DFT results

monoclinic Li2ScInBr6 in C2/m by r2SCAN+rVV10 => E_form -1.59 eV atom⁻¹
orthorhombic MgMnS2 in Pnnm by DFT-HSE06 => computed VBM–CBM gap 2.91 eV